Simulation summary

Task: estimate the r2SCAN result for a (11-20) slab of hexagonal Zn in P63/mmc, hexagonal (slab: 15.7 Å, cut: stepped, 2D cell: 4.52 Å × 9.84 Å) (remark: may depend on the slab's thickness).
Answer: work function 4.17 eV
Experiment gives Zn (hcp, P63/mmc) a work function of 4.3 eV.

Q: What does r2SCAN+rVV10 give for an epitaxial two-monolayer Cu film constrained to the in-plane lattice of its W(110) substrate (remark: the added element's arrangement is assumed)?
A: The work function is 4.23 eV.

Q: What does r2SCAN give for the (111) surface of TaN in Fm-3m (17.8 Å slab, cut between atomic planes 1.27 Å apart, with Ta outermost on one side and N on the other, reconstructed in a cell of 3.11 × 5.38 Å) (remark: in r2SCAN the structure is unstable, or nearly so, even before it's strained; may depend on the slab's thickness; the slab may have begun to change phase, so it may depend on the thickness; the clean faces are a reconstruction, which may need heat to form; the slab has begun to turn into another phase)?
A: The work function (on the side cut with Ta outermost) is 4.89 eV and the work function (on the side cut with N outermost) is 4.66 eV.

Task: estimate the r2SCAN+rVV10 on rescaled PBEsol geometries result for a (3 3 2) slab of cubic TiN in Fm-3m, cubic (unreconstructed, vicinal to Ti-terminated (111), lowest-energy step-edge termination (PBEsol, midway chemical potentials), least-coordinated atom Ti with 3 neighbours, 0.67 excess N atoms per period relative to bulk and terraces) (remark: not checked against measurements; run without spin, though a magnetic state lies lower).
Answer: work function 4.47 eV
In the lab, TiN (Fm-3m) shows a work function of 4.7 eV.

Q: What does r2SCAN give for a (1 1 0) slab of tetragonal IrO2 in P42/mnm, tetragonal (structure type: rutile, slab thickness: 15.9 Å, surface cell: 1×1 (relaxed), atomic plane spacing at cut: 0.74 Å, termination: O (both sides)) (remark: may be of another magnetic state)?
A: The work function is 6.03 eV.

Task: estimate the LDA on rescaled PBEsol geometries result for the crystal surface cut parallel to the (3 3 -1) plane of cubic Rh in Fm-3m, cubic (off-cut from (110), not reconstructed) (remark: not checked against measurements).
Answer: work function 5.11 eV

Q: What does r2SCAN+rVV10 on rescaled PBEsol geometries give for a (10-12) slab of hexagonal Co in P63/mmc, hexagonal (non-reconstructed, misoriented from (10-11), terraces capped by a narrowly spaced plane pair, energetically preferred edge termination at the PBEsol level, its lowest-coordination site being Co with 7 nearest neighbors) (remark: not checked against measurements)?
A: The work function is 4.59 eV.
Experimentally, Co (hcp, P63/mmc) has a work function of 5 eV.

Task: estimate the r2SCAN+rVV10 on rescaled PBEsol geometries result for the (5 4 -3) surface of WSi2 (C11b structure, unreconstructed, vicinal to (110)) (remark: not checked against measurements).
Answer: work function 4.33 eV

Task: estimate the RPBE on rescaled PBEsol geometries result for the crystal surface cut parallel to the (3 -1 1) plane of cubic Pt in Fm-3m, cubic (off-cut from (100), not reconstructed) (remark: not checked against measurements).
Answer: work function 5.39 eV

Task: estimate the RPBE result for Ru(0001) with a 0.25 ML iodine adlayer (remark: the added element's arrangement is assumed).
Answer: work function 4.05 eV

Q: What does r2SCAN give for the (110) surface of HfSi2 in Cmcm (C49 structure, axes c < a < b, 17.7 Å slab, cut between atomic planes 0.70 Å apart, with Si outermost on both sides, reconstructed in a cell of 3.64 × 15.05 Å) (remark: r2SCAN probably overstates the clean faces' magnetism; may depend on the slab's thickness; the slab may have begun to change phase, so it may depend on the thickness)?
A: The work function (the lower of its 2 distinct values) is 4.56 eV and the work function (the higher of its 2 distinct values) is 5.15 eV.

Task: estimate the r2SCAN result for cleavage fracture along a (111) sheet of O_i defects in cubic Ir in Fm-3m, cubic (3.91 O atoms/nm² (1 per 4 primitive surface cells), charge-neutral supercell, cleaved between atomic layers 2.22 Å apart, O on the relaxed cleavage surface).
Answer: work function (of the face with O) 5.81 eV